Calculated properties

TlAl2PS6 in I4/mcm by r²SCAN+rVV10 -> ΔH_f -0.78 eV per atom
CsLi2BP2 in I4/mmm by HSE06 -> computed VBM–CBM gap 2.45 eV
orthorhombic KFe₂Ni₂As₄ in #51 by r2SCAN -> atomic volume 22.9 A^3/atom
orthorhombic Na₃RhH₄ in #63 by HSE06 -> computed E_g (direct) 1.56 eV